DFT results

| formula | symmetry | functional | remark | result |
|---|---|---|---|---|
| TaWMo$_4$RhIr | #25 | MACE-MPA-0 (machine-learned potential) | - | shear modulus (VRH average) 83.45 GPa; E$_{VRH}$ 228.1 GPa; isotropic Poisson ratio (VRH) 0.367; longitudinal acoustic velocity (polycrystalline average) 5.349 km s⁻¹; speed of sound (shear waves, polycrystal) 2.454 km s⁻¹; Debye temperature (elastic) 329.2 K |
| Ca$_3$SiO | #62 | HSE | - | longest Si–neighbour distance in the first coordination sphere 3.572 Å |
| LiZrPdGa | #215 | MACE-MPA-0 (machine-learned potential) | - | average volume per atom 15.9 Å³ per atom |
| GaAl$_6$Sb$_4$As$_3$ | #160 | vdW-DF-C09 | doubtful: it includes the strain energy of another functional's geometry | ΔE$_f$ -0.25 eV per atom |